Ca5Mn11BeZnP12 (P1)
functional: r2SCAN
density: 3.64 g/cm³
energy above competing phases: 44 meV/atom
cohesive energy: 3.91 eV/atom

CsTa9W4GaBi4 (P2/m)
functional: r2SCAN
density: 12.75 g/cm³
energy above competing phases: 88 meV/atom
cohesive energy: 6.18 eV/atom
states at Fermi level: 0.58 per eV per atom

Y8O10(O2)F2 (Cm)
functional: r2SCAN
density: 5.38 g/cm³
energy above competing phases: 34 meV/atom
cohesive energy: 6.88 eV/atom

TaW3TcO15 (P21)
functional: r2SCAN
density: 6.19 g/cm³
energy above competing phases: 22 meV/atom
cohesive energy: 6.26 eV/atom

Cs2La2S3 (R-3m)
functional: rev-vdW-DF2
density: 4.21 g/cm³
energy above competing phases: 31 meV/atom
states at Fermi level: 0.45 per eV per atom

α-zinc pyrovanadate
functional: r2SCAN
density: 3.95 g/cm³
energy above competing phases: -20 meV/atom
cohesive energy: 5.17 eV/atom

KHC2O (P1)
functional: r2SCAN+rVV10
density: 2.20 g/cm³
energy above competing phases: 43 meV/atom
cohesive energy: 5.15 eV/atom

Ga2Al7 (Immm)
functional: r2SCAN
density: 3.75 g/cm³
energy above competing phases: 45 meV/atom
cohesive energy: 3.38 eV/atom
states at Fermi level: 0.39 per eV per atom

Rb2ZnBe2Te4 (Ibam)
functional: r2SCAN+rVV10
density: 4.73 g/cm³
energy above competing phases: 24 meV/atom
cohesive energy: 3.11 eV/atom

Ru3Al2Ge2 (I4/mmm)
functional: r2SCAN
density: 8.62 g/cm³
energy above competing phases: 49 meV/atom
cohesive energy: 5.33 eV/atom
states at Fermi level: 0.29 per eV per atom

Ta3Se2 (I4/mmm)
functional: r2SCAN
density: 11.57 g/cm³
cohesive energy: 6.36 eV/atom
states at Fermi level: 0.345 per eV per atom

Rb2Cu2ZrTe4 (C222)
functional: r2SCAN+rVV10
density: 5.32 g/cm³
energy above competing phases: -11 meV/atom
cohesive energy: 3.75 eV/atom